First-principles data

Calculations on an O atom (bonded to 3 Ga at 1.82 to 1.94 Å) in Ga2O3 in the amorphous state (melt-quench model no. 5, without defects) with r²SCAN (remark: such values missed their lab check; a learned potential made the glass) yield a ¹⁷O quadrupolar coupling constant C_Q of 5.57 MHz and a quadrupolar asymmetry of 0.40.